Co2Ni5Ga4Sb4 (R-3m), (01-111) surface plane | the study of adsorption in HSE06+D4 (starting from r2SCAN+rVV10's structures) | C adsorption energy (HSE06+D4) 2.56 eV
ZnAlMoO4 (R3m) | DFT-r2SCAN | elastic shear modulus 91 GPa | E 239 GPa
Ba4PtSe3 (I4/mmm) | r2SCAN+rVV10 | elastic shear modulus 23 GPa | E 58 GPa
Ti2Pt2PbSn (P-4m2), (211) surface | r2SCAN+rVV10 (remark: may be polar) | surface energy σ 2.04 J m⁻²